Computed values

Pd4Pt4Sn [I4/mmm, No. 139] by r2SCAN meta-GGA → rigidity modulus 55.0 GPa, tensile modulus 152 GPa, Poisson's ratio σ 0.38, D_calc 15.8 g/cm3, bulk modulus B 215 GPa, universal elastic anisotropy (AU) 0.90
InIr2Si [P2/m, No. 10] by r2SCAN meta-GGA → Fermi-level DOS including spin-orbit effects 0.20 per eV per atom